First-principles data

1. hydroxylated monoclinic HfO2(-111), with 2.3 terminal OH and 2.3 bridging OH per nm², Al atom (bonded to H and 2 C, and to 2 O of the surface) of intact adsorbed AlHMe2, coverage 0.76 per nm²: HSE06 ΔSCF on r2SCAN+rVV10 geometries (remark: not checked against measurements; a bond of the surface opens) core-level Al 2p3/2 binding-energy shift (relative to Al bonded to H and 2 C in gaseous AlHMe2) -1.63 eV
2. α-cristobalite SiO2(101) with 4.9 single silanols per nm², reaction O-SiF3* + H2O → O-SiF2(OH)* + HF (co-reactant's ligand exchange; following O-H* + SiF4 → O-SiF3* + HF; the grafted Si is bonded to one O of the surface), 1.63 nm² cell: rev-vdW-DF2//r2SCAN+rVV10 (remark: not checked against measurements) adsorption energy prior to reaction (negative values indicate binding) -0.69 eV, reaction energy with reactants and products at infinite separation 0.12 eV, ΔE<sub>rxn</sub> (separated reactants → separated products, best site found) 0.05 eV, energy of reaction with all products still adsorbed, relative to the isolated reactants -0.54 eV, ΔE<sub>des</sub> (gaseous product) 0.66 eV